formula & symmetry & system & theory & remark & result \\
\hline
TiO$_2$ & P3$_2$21, no. 154 & +2.4% equibiaxial strain in (11$\bar{2}$0), other strain components zero & GFN1-xTB (tight binding) & - & elastic strain energy 8.080 meV/atom; average in-plane normal stress (+ tensile, − compressive) 3.050 GPa \\
Nb$_3$TaC$_3$ & R3m, no. 160 & +1.5% equibiaxial strain in (0001), other strain components zero & MACE-MPA-0 (machine-learned potential) & - & elastic strain energy 11.29 meV/atom; average in-plane normal stress (+ tensile, − compressive) 9.232 GPa \\
Sn$_8$AuNi & C222, no. 21 & +3% axial strain in the [001] direction & PET-OMAD-S (machine-learned potential) & - & elastic strain energy 4.854 meV/atom; uniaxial stress σ (positive in tension) 2.162 GPa \\
ScIn2GaN4 & P3m1 & -1.2% biaxial strain in the (0001) plane & CHGNet 0.3.0 (machine-learned potential) & - & elastic strain energy 2.027 meV/atom; average in-plane normal stress (+ tensile, − compressive) -1.845 GPa \\
Al$_2$IrTa & I$\bar{4}$m2, no. 119 & under uniaxial strain of +2.4% in the [110] direction, other dimensions fixed & revTPSS & doubtful: it includes the strain energy of another functional's geometry & elastic strain energy 8.372 meV/atom \\
Sn$_3$TiS$_7$Se & P3m1, no. 156 & -2.4% axial strain in the [1$\bar{1}$00] direction & PET-OMat-S+D3(BJ) (machine-learned potential) & - & elastic strain energy 4.639 meV/atom; uniaxial stress σ (positive in tension) -2.808 GPa \\
HgS & P6$_3$mc, no. 186 & +0.75% isotropic strain within the (0001) plane & PBEsol+D3(BJ) & - & elastic strain energy 0.765 meV/atom; average in-plane normal stress (+ tensile, − compressive) 0.688 GPa \\
ordered Sn$_{0.5}$Ge$_{0.25}$Si$_{0.25}$ & Pm, no. 6 & -3% axial strain in the [001] direction & r²SCAN & - & elastic strain energy 9.356 meV/atom; uniaxial stress σ (positive in tension) -3.572 GPa \\
Ga$_2$Al$_2$As$_3$Bi & Pm, no. 6 & +1% axial strain in the [100] direction & RPBE & - & elastic strain energy 0.697 meV/atom; uniaxial stress σ (positive in tension) 0.826 GPa \\
Ru$_3$LaSi$_2$ & P6/mmm, no. 191 & under uniaxial strain of +3% in the [0001] direction, other dimensions fixed & MACE-MPA-0 (machine-learned potential) & - & elastic strain energy 9.847 meV/atom; uniaxial stress σ (positive in tension) 5.934 GPa \\
ordered Ge$_{0.5}$Si$_{2.5}$N$_4$ & Pm, no. 6 & under uniaxial strain of -2.25% in the [001] direction, other dimensions fixed & GFN1-xTB (tight binding) & - & elastic strain energy 5.623 meV/atom; uniaxial stress σ (positive in tension) -6.967 GPa \\
Pt$_3$Ti$_3$Ge$_2$Si & P3m1, no. 156 & -1% isotropic strain within the (0001) plane & PBE & - & elastic strain energy 3.238 meV/atom; average in-plane normal stress (+ tensile, − compressive) -2.983 GPa \\
NbLa$_3$O$_7$ & Cmcm, no. 63 & -2.4% axial strain in the [100] direction & PET-MAD-S 1.6 (machine-learned potential) & - & elastic strain energy 4.212 meV/atom; uniaxial stress σ (positive in tension) -3.672 GPa \\
ZrWS$_3$Se & P3m1, no. 156 & -1.2% isotropic strain within the (0001) plane & PBE+D3(BJ) & - & elastic strain energy 4.131 meV/atom; average in-plane normal stress (+ tensile, − compressive) -2.767 GPa \\
Si$_4$Ge$_3$C & P$\bar{4}$3m, no. 215 & -1.5% axial strain in the [111] direction & LDA & doubtful: it includes the strain energy of another functional's geometry & elastic strain energy -3.596 meV/atom \\
WMo3S8 & Imm2 & -2.25% biaxial strain in the (010) plane, other dimensions held & PBE+D3(BJ) & - & elastic strain energy 17.32 meV/atom; average in-plane normal stress (+ tensile, − compressive) -7.201 GPa \\
NbMo3 & Cmmm & +2% uniaxial strain along [010] & PET-OMat-S (machine-learned potential) & - & elastic strain energy 4.419 meV/atom; uniaxial stress σ (positive in tension) 4.320 GPa \\
ordered Sc$_{0.75}$Al$_{0.25}$N & C2/m, no. 12 & -2.4% equibiaxial strain in (001), other strain components zero & r²SCAN & - & elastic strain energy 22.67 meV/atom; average in-plane normal stress (+ tensile, − compressive) -15.09 GPa \\
SnCu$_2$Au & Amm2, no. 38 & -1% isotropic strain within the (001) plane & PET-OMat-S (machine-learned potential) & - & elastic strain energy 0.711 meV/atom; average in-plane normal stress (+ tensile, − compressive) -0.692 GPa \\
MgCdF4 & Cmmm & -0.5% biaxial strain in the (001) plane & PET-MAD-S 1.6 (machine-learned potential) & - & elastic strain energy 0.296 meV/atom; average in-plane normal stress (+ tensile, − compressive) -0.716 GPa \\
berthierite (FeSb$_2$S$_4$) & Pnma, no. 62 & -1.2% isotropic strain within the (001) plane & r²SCAN & - & elastic strain energy 2.336 meV/atom; average in-plane normal stress (+ tensile, − compressive) -1.502 GPa \\
ordered Hg$_{0.25}$Zn$_{0.75}$S & P3m1, no. 156 & +1.5% isotropic strain within the (0001) plane & PET-OMat-S (machine-learned potential) & - & elastic strain energy 3.456 meV/atom; average in-plane normal stress (+ tensile, − compressive) 1.674 GPa \\
ordered Si$_{0.5}$Ge$_{0.5}$ & P$\bar{6}$m2, no. 187 & +2.4% isotropic strain within the (10$\bar{1}$0) plane & CHGNet 0.3.0 (machine-learned potential) & - & elastic strain energy 5.845 meV/atom; average in-plane normal stress (+ tensile, − compressive) 1.662 GPa \\
1T-HfSe$_2$ & - & -0.8% axial strain in the [11$\bar{2}$0] direction & PET-MAD-S 1.6+D3(BJ) (machine-learned potential) & - & elastic strain energy 0.583 meV/atom; uniaxial stress σ (positive in tension) -0.923 GPa \\
Ti2NbN3 & C2/m & -2% biaxial strain in the (001) plane & MACE-MPA-0 (machine-learned potential) & - & elastic strain energy 9.660 meV/atom; average in-plane normal stress (+ tensile, − compressive) -7.935 GPa \\
Ti2Ni2GeSi & P21/m & -0.5% biaxial strain in the (010) plane & PET-OMat-S (machine-learned potential) & - & elastic strain energy 0.483 meV/atom; average in-plane normal stress (+ tensile, − compressive) -1.095 GPa \\
Mg2CdZnO4 & P3m1 & +4.5% shear strain between [1-100] and [0001] & PBEsol & - & elastic strain energy 2.516 meV/atom; shearing stress (τ) 1.403 GPa \\
Al$_4$P$_2$AsSb & P$\bar{4}$2m, no. 111 & under uniaxial strain of -3.6% in the [110] direction, other dimensions fixed & MACE-MPA-0 (machine-learned potential) & - & elastic strain energy 13.57 meV/atom; uniaxial stress σ (positive in tension) -5.285 GPa \\
V$_2$ZrH$_4$ & I4$_1$/a, no. 88 & +2.4% isotropic strain within the (110) plane & MACE-MPA-0 (machine-learned potential) & - & elastic strain energy 7.958 meV/atom; average in-plane normal stress (+ tensile, − compressive) 6.123 GPa \\
CuCl2 & - & sheet, -3% uniaxial strain in its plane, at right angles to a shortest lattice vector & SevenNet-0 (machine-learned potential) & - & elastic strain energy 0.888 meV/atom; 2D uniaxial stress σ (positive in tension) -0.243 N/m \\
AlScO$_3$ & R32, no. 155 & -1% isotropic strain within the (0001) plane & rigid-ion Morse (force field) & - & elastic strain energy 2.849 meV/atom; average in-plane normal stress (+ tensile, − compressive) -4.566 GPa \\
Sr2PdO3 & Immm & +2.4% biaxial strain in the (001) plane & PET-OMat-S (machine-learned potential) & - & elastic strain energy 10.73 meV/atom; average in-plane normal stress (+ tensile, − compressive) 4.348 GPa \\